Simulation summary

| Formula | Symmetry | System | experiment | Method | Computed band-gap energy [eV] |
|---|---|---|---|---|---|
| K2Au2SnS4 | P-1 | r2SCAN+rVV10 optimized structure | band gap 2.78 eV | DD-RSH-CAM with spin-orbit coupling | 3.41 |